Calculated properties

According to r2SCAN+rVV10, the reaction Si-O + H2O → Si-OH + H-O of one molecule with one Si-O bond in amorphous phase of Si4O5N2 (with the unreacted molecule next to a single site chosen for low TS energy (bond length 1.64 Å, attacked Si bound to 3 O and 1 N, leaving O bound to 2 Si at 94° to the bond)) (remark: a learned potential made the glass) has a Bader charge on Si at the site of attack of 3.21 e, a Bader charge on the leaving O atom of -1.61 e, a QTAIM charge of the molecule's O atom of -1.26 e and a QTAIM charge of the transferred H atom of 0.63 e.
According to r2SCAN+rVV10, the reaction Si-O + NH3 → Si-NH2 + H-O of one molecule with one Si-O bond in amorphous phase of Si2N2O (at one 1.67 Å bond picked for a low product, with the attacked Si bonded to 2 O and 2 N, and the leaving O to 2 Si at an angle of 89° to the bond, with the molecule beside it, before it reacts) (remark: a learned potential made the glass) has a Bader charge on Si at the site of attack of 3.16 e, a Bader charge on the leaving O atom of -1.63 e, a QTAIM charge of the molecule's N atom of -1.45 e and a QTAIM charge of the transferred H atom of 0.47 e.
According to r2SCAN+rVV10, the reaction Si-O + H2O → Si-OH + H-O of one molecule with one Si-O bond in amorphous phase of HfSiO4 (at one 1.61 Å bond picked as typical, with the attacked Si bonded to 4 O, and the leaving O to 1 Si and 2 Hf at angles of 96° and 159° to the bond, before the molecule comes) (remark: a learned potential made the glass) has a Bader charge on Si at the site of attack of 3.23 e and a Bader charge on the leaving O atom of -1.50 e.
According to r2SCAN+rVV10, the reaction Si-H + H2S → Si-SH + H2 of one molecule with one Si-H bond in hydrogenated amorphous silicon carbonitride (a-SiCN:H, 39 at.% H, Si36N22C28H54 cell) (at one 1.49 Å bond picked as typical, with the attacked Si bonded to H at 1.49, N at 1.74, N at 1.75 and C at 1.88 Å, and the leaving H to 1 Si, in the product) (remark: the glass is a bond-switching model) has a Bader charge on Si at the site of attack of 2.90 e and a QTAIM charge of the molecule's S atom of -0.65 e.
According to r2SCAN+rVV10, the reaction Si-C + HF → Si-F + H-C of one molecule with one Si-C bond in hydrogenated amorphous silicon carbonitride (a-SiCN:H, 21 at.% H, Si46N32C26H28 cell) (at one 1.96 Å bond picked for a low transition state, with the attacked Si bonded to 1 N and 3 C, and the leaving C to 4 Si at angles of 85°, 110° and 132° to the bond, in the product) (remark: the glass is a bond-switching model) has a Bader charge on Si at the site of attack of 2.90 e, a Bader charge on the leaving C atom of -2.15 e, a QTAIM charge of the molecule's F atom of -0.87 e and a QTAIM charge of the transferred H atom of 0.07 e.
At the r2SCAN+rVV10 level, the reaction Si-O + H2O → Si-OH + H-O of one molecule with one Si-O bond in amorphous phase of ZrSiO4 (at one 1.62 Å bond picked for a low product, with the attacked Si bonded to 4 O, and the leaving O to 1 Si and 2 Zr at angles of 90° and 171° to the bond, before the molecule comes) (remark: a learned potential made the glass) shows a Bader charge on Si at the site of attack of 3.22 e and a Bader charge on the leaving O atom of -1.53 e.
According to r2SCAN+rVV10, the reaction Si-Si + HCl → Si-Cl + H-Si of one molecule with one Si-Si bond in non-crystalline SiC hydrogenated to 42 at.% H (cell formula Si40C44H60) (at one 2.49 Å bond picked for a low product, with the attacked Si bonded to 1 H, 2 C and 1 Si, and the leaving Si to 3 C and 1 Si at angles of 98°, 107° and 135° to the bond, before the molecule comes) (remark: the glass is a bond-switching model) has a Bader charge on Si at the site of attack of 2.13 e and a Bader charge on the leaving Si atom of 1.84 e.
According to r2SCAN+rVV10, the reaction Si-CH3 + HF → Si-F + CH4 of one molecule with one Si-CH3 bond in organosilicate glass (SiCOH) with CH3/Si = 1 (Si22C22O33H66 model) (unreacted molecule next to one representative bond, d(Si–C) = 1.84 Å, attacked Si bound to 3 O + 1 C, leaving C to 3 H + 1 Si, angles to the bond at C = 110°, 111°, 112°) (remark: the glass is a bond-switching model) has a Bader charge on Si at the site of attack of 3.16 e, a Bader charge on the leaving C atom of -0.74 e, a QTAIM charge of the molecule's F atom of -0.80 e and a QTAIM charge of the transferred H atom of 0.75 e.
At the r2SCAN+rVV10 level, the reaction Si-O + HF → Si-F + H-O of one molecule with one Si-O bond in amorphous phase of Hf2Si2O5N2 (at one 1.68 Å bond picked as typical, with the attacked Si bonded to 2 O and 2 N, and the leaving O to 1 Si and 2 Hf at angles of 92° and 127° to the bond, in the product) (remark: a learned potential made the glass; other bonds change too; the attacked bond doesn't fully break) shows a Bader charge on Si at the site of attack of 3.16 e, a Bader charge on the leaving O atom of -1.40 e, a QTAIM charge of the molecule's F atom of -0.87 e and a QTAIM charge of the transferred H atom of 0.63 e.
According to r2SCAN+rVV10, the reaction Si-F + HCl → Si-Cl + HF of one molecule with one Si-F bond in fluorosilicate glass (SiOF) with 7% F (modelled as Si36F8O68) (at one 1.58 Å bond picked for a low transition state, with the attacked Si bonded to F at 1.58, O at 1.61, O at 1.61 and O at 1.61 Å, and the leaving F to 1 Si, in the product) (remark: the glass is a bond-switching model) has a Bader charge on Si at the site of attack of 3.20 e and a QTAIM charge of the molecule's Cl atom of -0.75 e.
At the r2SCAN+rVV10 level, the reaction Si-O + H2O → Si-OH + H-O of one molecule with one Si-O bond in glassy SiO2 of low density (in the activated complex for reaction at Si in 4-fold O coordination, cleaving a typical 1.63 Å bond to O that links 2 Si at an angle of 136°) (remark: the glass is a bond-switching model) shows a Bader charge on Si at the site of attack of 3.26 e, a Bader charge on the leaving O atom of -1.54 e, a QTAIM charge of the molecule's O atom of -1.41 e and a QTAIM charge of the transferred H atom of 0.67 e.
According to r2SCAN+rVV10, the reaction Si-C + NH3 → Si-NH2 + H-C of one molecule with one Si-C bond in a-SiOC (9 at.% C, H-free, Si42C10O64 supercell) (at one 1.96 Å bond picked for a low product, with the attacked Si bonded to 3 O and 1 C, and the leaving C to 4 Si at angles of 105°, 106° and 127° to the bond, before the molecule comes) (remark: the glass is a bond-switching model) has a Bader charge on Si at the site of attack of 3.09 e and a Bader charge on the leaving C atom of -2.60 e.